First-principles data

When the aqueous cleavage of the Si-O bond of Si(OH)3-OH by OH⁻ (1 further explicit water, etchant at 1 mol/L, associative path) is calculated with DLPNO-CCSD(T)/CBS//B3LYP-D4 plus ωB97M-V/SMD solvation (remark: this method missed its lab check; the change with temperature is unreliable; with so few waters the barrier may be far off), the log10 of the Eyring rate per bond in s⁻¹ (80 °C, 1 mol/L of etchant) is 5.1.
When MoF<sub>5</sub>* + H* → MoF<sub>4</sub>* + HF* on Si-terminated tetragonal MoSi<sub>2</sub>(112) at a precoverage of 7.3 H/nm² (slab area 1.24 × 10⁻¹⁴ cm² per cell) is calculated with r2SCAN+rVV10//rev-vdW-DF2 (remark: the same calculation in rev-vdW-DF2 missed its lab check on clean surfaces' barriers; the surface itself rearranges; the layer rearranges into a higher form than its reference, and a lower one may exist; the path may rise further; only an estimate, as no saddle converged; further bonds break past the saddle), the activation barrier from the separately adsorbed reactants is 2.26 eV.
We ran HSE06 on a N antisite on the B site (NB) in c-boron nitride (charge +1, spin 1/2, about C3v symmetry, nucleus: B with 4 N at 1.54 to 1.57 Å, 4.22 Å from the atom with the most spin, mean of 3 alike) (remark: in a test radical the isotropic part was over 25% off the all-electron value) and found that its isotropic ¹¹B hyperfine coupling a is 5.55 MHz and its axial ¹¹B hyperfine coupling b (A∥ = a + 2b) is 0.90 MHz.
When Sn on P's site in zinc-blende GaP (space group F-43m) (charge +1, spin 1, about C3v symmetry, nucleus: Ga with 3 P at 2.32 to 2.34 Å and 1 Sn at 2.64 Å, 2.64 Å from the atom with the most spin, mean of 3 alike) is calculated with DD-PBE0 on HSE06 geometries (remark: the ground state is unsure; the isotropic part lacks core polarization), the isotropic ⁶⁹Ga hyperfine coupling a is 2.80 MHz and the axial ⁶⁹Ga hyperfine coupling b (A∥ = a + 2b) is 21.0 MHz.
We ran optB86b-vdW on r2SCAN geometries on vacancy-mediated K diffusion in molybdenum mononitride (space group Pnma, no. 62) (replacing molybdenum, paired with a molybdenum vacancy, with b < c < a) (remark: the same calculation in r2SCAN missed its lab check; the perfect host can distort, which makes this less sure; a structure wasn't relaxed in its final electronic state) and found that its activation energy of diffusion at a fixed vacancy concentration is 2.33 eV.
When N<sub>2</sub>H<sub>4</sub> adsorbed on Mo(321) with a precoverage of 3.6 N(CH<sub>3</sub>)<sub>2</sub> nm⁻² (slab area 1.11 × 10⁻¹⁴ cm² per cell) is calculated with r2SCAN+rVV10//rev-vdW-DF2 (remark: the same calculation in rev-vdW-DF2 missed its lab check on clean surfaces), the adsorption energy (negative if bound) is -1.32 eV and the change in adsorption energy from the clean surface (positive if weaker) is 0.73 eV.
When one H2 molecule in CaMgSi<sub>2</sub>O<sub>6</sub> (amorphous) (most favorable site in one cell, center to nearest glass atom 2.6 Å before insertion, shortest contact after insertion 2.42 Å for H–O, no thermal motion) is calculated with r2SCAN+rVV10 (remark: a learned potential made the glass), the Bader charge of the molecule is -0.01 e, the bond length in the molecule is 0.753 Å, the largest displacement of an atom of the glass is 0.09 Å and the strain energy of the glass is 0.00 eV.
We ran HSE06 on Bi-site Be (BeBi) in α-dibismuth triselenide (remark: spin-orbit coupling matters here, and is left out; this method missed its lab check) and found that its transition level above valence band (+1/-1) is 0.14 eV and its transition level below conduction band (+1/-1) is 0.70 eV.
We ran r2SCAN on r2SCAN+rVV10 geometries on reacted Sn(NMe2)4 (split into C6H18N3Sn (on Cu) and C2H6N (on Cu)) on bare Cu(111) (coverage 0.67 per nm²) (remark: other products may be lower) and found that its work function with the adsorbate is 4.04 eV.
We ran HSE06 on Tc on In's site in bixbyite In2O3 (space group Ia-3) (charge +3, spin 1/2, on the In site with 6 O at a mean 2.19 Å, about C2 symmetry, nucleus: Tc with 6 O at 1.78 to 2.18 Å, part of the defect and with the most spin) (remark: transition-metal guests' couplings missed their lab check; the orbital term is left out, and may be large) and found that its axial ⁹⁹Tc hyperfine coupling b (A∥ = a + 2b) is -136 MHz.
When an O atom (neighbours In at 2.13 Å (which has 6 O), In at 2.17 Å (5 O), In at 2.19 Å (5 O), In at 2.27 Å (6 O); 3.29 Å from the defect) at an O vacancy with one H 3.2 Å away (charge 0; as H on metal; the missing O was bonded to 4 In; the metals nearest to the vacant site are In at 1.9 Å, In at 2.0 Å, In at 2.4 Å, In at 3.8 Å and In at 3.8 Å) in amorphous In-Ga oxide (In:Ga = 3:1) is calculated with HSE06 on r2SCAN geometries (remark: a learned potential made the glass; it may ionize in a larger cell; this form is never the stable one in HSE06), the net s spin on the atom (in its PAW sphere) is 0.006 electrons and the net p spin on the atom (in its PAW sphere) is 0.036 electrons.
We ran r²SCAN on the Fe–H complex (Fe<sub>Ga</sub>–H<sub>i</sub>) in monoclinic gallium sesquioxide (6-fold O-coordinated Ga site, mean distance 2.00 Å, total magnetic moment 4 μB for q = +2 and 5 μB for q = +1) (remark: the pair isn't bound at some charges; such values missed their lab check) and found that its effective phonon energy (charge +2, along the +2/+1 configuration coordinate) is 40 meV, its relaxation energy (charge +1, from the geometry of charge +2) is 1.10 eV, its Huang Rhys factor (charge +1, from the geometry of charge +2) is 23, its effective phonon energy (charge +1, along the +2/+1 configuration coordinate) is 41 meV and its emission width at 0 K (electron capture at charge +2) is 0.59 eV.